First-principles data

pyrochlore neodymium hafnium oxide
functional: DFT (r2SCAN)
volume: 13.8 Å³/atom

InZnAsTe [Pmn2$_{1}$]
functional: r²SCAN+rVV10
binding energy of a hydrogen-like donor: 5.2 meV
orbital radius of a hydrogen-like donor: 108.4 Å
static permittivity that screens a point charge: 12.7

BeCdTe$_{2}$ (110) [I$\bar{4}$2d]
functional: r²SCAN+rVV10
surface energy: 0.45 J/m2

W$_{2}$CsO$_{6}$ [Fd$\bar{3}$m]
functional: DFT (r2SCAN)
net moment: 0.11 μB/atom

LiMgInTeO6 [Pna21]
functional: r²SCAN+rVV10
net moment: 0.00 μB/atom

Pd$_{7}$SrClF$_{15}$ [R3]
functional: DFT (r2SCAN)
volume: 13.6 Å³/atom

Cd4Te2SeS [Pm]
functional: r²SCAN+rVV10
volume: 30.5 Å³/atom

Ca9In2O12 [P-1]
functional: DFT (r2SCAN)
bulk modulus: 112 GPa

Hf$_{4}$Y$_{2}$BaSe$_{12}$ [C2/m]
functional: DFT (r2SCAN)
volume: 29.8 Å³/atom

V$_{6}$In$_{5}$AgO$_{24}$ [P$\bar{1}$]
functional: r²SCAN+U
bulk modulus: 80 GPa

CuVS3 [Pnma]
functional: DFT (r2SCAN)
shear modulus: 25 GPa
Young's modulus: 64 GPa

magnesium selenide [Pa$\bar{3}$]
functional: r²SCAN+rVV10
density: 3.57 g/cm³
energy above competing phases: 126 meV/atom
cohesive energy: 3.61 eV/atom
experiment: MgSe (phase not stated): density 4.21 g/cm³, cohesive energy 662 kJ/mol (heats of formation)

ordered Sr$_{0.2}$Ca$_{0.8}$O [C2/m]
functional: DFT (r2SCAN)
elongation of the equilibrium shape: 1.01
flatness of the equilibrium shape: 1
share of the equilibrium shape on its main form of face: 67 %
mean surface energy of the equilibrium shape: 0.73 J/m²
formation energy of a 5 nm particle: -3.052 eV per atom
sphericity of the equilibrium shape: 0.81

CsTi4AsO2Te2 [P4/mmm]
functional: DFT (r2SCAN)
bulk modulus: 67 GPa

TaCsTeO$_{6}$ [P4$_{1}$22]
functional: DFT (PBEsol)
volume: 15.3 Å³/atom

MgIn2Se4 [Imma]
functional: DD-RSH-CAM with spin-orbit coupling
calculated excess of the least direct gap over the band gap by DD-RSH-CAM: 0.02 eV

Ca$_{3}$Au$_{4}$B$_{2}$F$_{32}$ [P3]
functional: hybrid DFT (HSE06)
calculated band gap: 4.23 eV

titanium(IV) oxide [Pbcn]
functional: DFT (r2SCAN)
energy of formation: -3.31 eV/atom
experiment: TiO2 (phase not stated): formation enthalpy -944.7 kJ/mol, or -3.264 eV/atom (298 K)

GaNaGe [P4/nmm]
functional: r²SCAN+rVV10
energy of formation: -0.18 eV/atom

Al$_{7}$ZnMgLi$_{3}$Sb$_{4}$Te$_{8}$ [P1]
functional: r²SCAN+rVV10
net moment: 0.00 μB/atom

GdCe$_{4}$Rb$_{7}$S$_{12}$ [P2/m]
functional: r²SCANh
remark: the magnetic order is undecided
largest atomic moment: 7.00 μB
magnetisation: 0.15 T
lead of parallel spins over the best other order: 0.0 meV per magnetic atom

K2TiO3 [Cmce]
functional: hybrid DFT (HSE06)
calculated least direct gap: 5.74 eV

SnZr$_{2}$ (10$\bar{1}$2) [P$\bar{6}$2m]
functional: DFT (r2SCAN)
surface energy: 1.69 J/m2

FeAsO3 [R-3]
functional: r²SCAN+U
calculated band gap: 1.62 eV